Calculated properties

Within transition-state theory on RPBE with rev-vdW-DF2's prefactor, an individual Pt atom on an uncovered RuO2(110) substrate (remark: the same calculation in r2SCAN+rVV10 missed its lab check on barriers; the slab's magnetism may be an artefact) is found to have a rate per path of hopping in the second easiest direction (25 °C) of 9.5e-05 s⁻¹, a rate per path of hopping in the second easiest direction (100 °C) of 0.19 s⁻¹, a rate per path of hopping in the second easiest direction (250 °C) of 1100 s⁻¹ and a rate per path of hopping in the second easiest direction (400 °C) of 130000 s⁻¹.
Ti on Zr's site next to interstitial O in monoclinic ZrO2 (P21/c) (charge +1, spin 1/2, about C1 symmetry, nucleus: Zr with 8 O at 2.05 to 2.78 Å, 2.78 Å from the atom with the most spin) was studied in HSE06 hybrid DFT, where its quadrupole coupling eQVzz/h of ⁹¹Zr equals -39.7 MHz, its field-gradient asymmetry η equals 0.57, its net spin on the atom (in its Voronoi cell) equals -0.005 electrons, its net p spin on the atom (in its PAW sphere) equals 0.001 electrons and its net d spin on the atom (in its PAW sphere) equals -0.005 electrons.
The etch step (*Ge)2(*GeH)GeCl + H2O(g) → (*Ge)2GeCl(OH) + *GeH2 (H2O breaking the Ge-Ge dimer bond) on Ge(100)-(2×1), with one H on each dimer atom (1.28 nm² cell) was studied in r2SCAN+rVV10 (remark: not checked against measurements), where its adsorption energy before reaction (negative if bound) equals -0.32 eV and its reaction energy (from the separated reactants to the product) equals -0.08 eV.
Within r2SCAN meta-GGA, a Ga atom (bonded to 5 O; 3.05 Å from the defect) at two interstitial H from a split H2 (charge 0; as one H on metal and a hydroxyl; the metals nearest to either H are In at 1.7 Å, Zn at 2.5 Å, Ga at 2.6 Å, In at 2.6 Å and Ga at 3.0 Å) in amorphous phase of In-Ga-Zn-O with 2:1:1 cation stoichiometry (remark: not checked against measurements; a learned potential made the glass; the structure isn't a minimum in HSE06; with the core hole its sign may differ) is found to have an initial-state Ga 1s binding-energy shift (relative to its element's mean in the defect-free film) of -0.06 eV and an initial-state Ga 1s binding-energy shift (relative to the same atom without the defect) of -0.03 eV.
Within r2SCAN meta-GGA, an O atom (bonded to 2 In and 1 Ga at 1.79 to 2.17 Å) in a-InGaO (In:Ga = 2:1) (undefected host, quenched structure no. 5) (remark: such values missed their lab check; a learned potential made the glass) is found to have a quadrupole coupling C_Q of ¹⁷O of 5.00 MHz and a field-gradient asymmetry η of 0.53.
Within r2SCAN on HSE06 geometries, tin substituting for gallium paired with a gallium vacancy (Sn_{Ga}–V_{Ga}) in hexagonal GaN (charge +1, spin 3/2, about Cs symmetry, nucleus: N with 3 Ga at 1.93 to 1.95 Å, 3.63 Å from the atom with the most spin) (remark: the ground state is unsure) is found to have a quadrupole coupling eQVzz/h of ¹⁴N of 3.82 MHz and a net spin on the atom (in its Voronoi cell) of 0.808 electrons.
Titanium substituting for hafnium paired with an oxygen vacancy (Ti_{Hf}–V_{O}) in orthorhombic HfO2 (#29) (charge -2, spin 1, on the O site with 4 Hf at a mean 2.18 Å, about C1 symmetry, nucleus: Ti with 6 O at 2.19 to 2.36 Å, part of the defect and with the most spin) was studied in r2SCAN on HSE06 geometries (remark: transition-metal guests' couplings missed their lab check; much of the isotropic part may be the PAW potential's error; the electron may be partly the host's own; the orbital term is left out, and may be large; in a test radical the isotropic part was over 25% off the all-electron value), where its isotropic ⁴⁷Ti hyperfine coupling a equals 8.24 MHz.
Within PBEsol on r2SCAN geometries, Ga on W's site in amorphous W50Si20N30 (mean over sites) (remark: not checked against measurements; a learned potential made the glass; the glass settled further at some sites) is found to have a substitution energy (against bulk Ga and bulk W) of 0.99 eV.